DFT results

Formula	Functional	Remark	Result
zirconium diselenide/molybdenum diselenide vdW heterojunction	HSE06 with r2SCAN's spin-orbit shift	-	calculated E$_{g}$(MoSe$_{2}$) 1.79 eV; calculated E$_{g}$(ZrSe$_{2}$) 1.08 eV
tetragonal tungsten disilicide (001)/tetragonal digallium pentatelluride (101), coincidence cell 3	r2SCAN+rVV10	-	minimum atom–atom distance between film and substrate 2.40 angstrom; interfacial dipole shift 0.000120 eV
germanium selenide/phosphorene vdW heterojunction	r2SCAN+rVV10	-	interlayer binding energy 20.9 meV/Å²; interlayer distance d 3.34 angstrom; dipole-induced potential step at the interface -0.0465 eV
C15 ScNi$_{2}$(100)/hexagonal InGaO$_{3}$(10$\bar{1}$2)	r2SCAN+rVV10	-	minimum atom–atom distance between film and substrate 1.96 angstrom; interfacial dipole shift -2.16 eV
cubic lutetium oxide (100)/tetragonal Ca$_{4}$As$_{2}$O(001) heterojunction	r2SCAN+rVV10 with HSE06 band edges	-	barrier height for holes going from Lu$_{2}$O$_{3}$ to Ca$_{4}$As$_{2}$O -3.76 eV; barrier height for electrons going from Ca$_{4}$As$_{2}$O to Lu$_{2}$O$_{3}$ 0.0969 eV
delafossite PtCoO$_{2}$(01$\bar{1}$2)/hexagonal magnesium(10$\bar{1}$0), coincidence cell 3	r2SCAN+rVV10	-	work of separation per unit area 2.50 J/m2; minimum atom–atom distance between film and substrate 2.01 angstrom; work function difference (PtCoO$_{2}$ minus Mg) 1.45 eV
PtTeS/Mo$_{0.75}$W$_{0.25}$S$_{2}$ vdW heterojunction	r2SCAN+rVV10 with HSE06 band edges	this method failed a lab check: barrier for holes	barrier height for holes going from Mo$_{0.75}$W$_{0.25}$S$_{2}$ to PtTeS 0.282 eV
cubic cobalt monosilicide (100) contact on orthorhombic LiC(112)	r2SCAN+rVV10 with HSE06 band edges	this method failed a lab check: a barrier's change between two metals on one substrate	E$_{c}$ − E$_{F}$ at the interface 1.58 eV; E$_{F}$ − E$_{v}$ at the interface 3.06 eV